First-principles data

Compound; Space group; Case; Method; Remark; Result; experiment
Th3Sb4; No. 220; -; r²SCAN; -; lattice parameter along the a axis 9.463 angstrom; a = 9.37 Å (Th3P4 type)
Si4C; No. 141; As-for-Si substitution (As_{Si}) (next to 2 C), site fraction 1/40; MACE-MPA-0 (machine-learned potential); -; substitutional energy 0.99 eV; -
GaAlBAs3(010) surface; No. 8; 5.6 Å thick layer; HSE; -; calculated min. direct gap 1.123 eV; -
CaLa3Fe4O12; Pm; neutral O vacancy (site 2 of 8), 40-atom cell; r²SCAN; -; largest displacement magnitude among host-lattice atoms 0.130 angstrom; -
SrAl2S4; Cccm; neutral Sr-on-Al antisite, 28-atom cell; r2SCAN+rVV10; doubtful; "net spin magnetization integrated over the cell 0.500 Bohr magnetons; maximum site-projected spin moment 0.170 Bohr magnetons"; -
LaY5Al4(110) surface; No. 123; 7.5 Å thick layer; GGA-PBEsol; doubtful: the cell's symmetry or starting geometry may have kept it from a lower structure; surface energy σ 1.19 J m⁻²; -
ScAu8Ag2; -; (100)-cut slab, approximately 14 Å thick, indexed in the ordered unit cell, with Li on the outermost Ag sites; GGA-PBEsol; doubtful; DOS near E_F (about ±0.2 eV) 0.264 states/eV per atom; -
Rb2GeBr2I2(100) surface; No. 139; 13.6 Å thick layer; GGA-PBEsol; -; ionization energy 4.95 eV; -
alpha-As2Te3; C2/m; -; HSE; -; "calculated largest gap near E_F 0.827 eV; calculated HOMO-LUMO energy gap ΔE_HL 0.827 eV"; band gap 1.0 eV (monoclinic, 0 K)
Nb4GaGe(101) surface; No. 124; 10.0 Å thick layer; optB88-vdW; doubtful: it includes the strain energy of another functional's geometry; surface energy σ 2.12 J m⁻²; -
Ag2BC11F10; No. 8; well-separated dopants; r2SCAN+D3(BJ); -; minimum B–B separation 4.511 angstrom; -
MnAu2Ga; Fm-3m; -; AM05; -; "DOS near E_F (about ±0.4 eV) 0.417 states/eV per atom; spin polarisation near the Fermi level -20.09 %; maximum site-projected spin moment 3.823 Bohr magnetons"; -
Mo4Pd5Pt3; No. 5; -; vdW-DF-C09; doubtful: it includes the strain energy of another functional's geometry; ΔH_mix relative to MoPt2 (Immm) and MoPd2 (Immm) -17.92 meV/atom; -
CaPtAl4; Cmcm; (110) surface, 8.1 Å film; r²SCAN; -; surface energy σ 1.31 J m⁻²; -
Y3Rh2AgIn3; P-62m; -; PET-OMAD-S (machine-learned potential); -; "elastic modulus C44 47.56 GPa; ν_H 0.347"; -
Sc2N; No. 186; -; PET-OMAD-S (machine-learned potential); -; lowest zone-center optical phonon frequency (negative if imaginary) -41.07 cm-1; -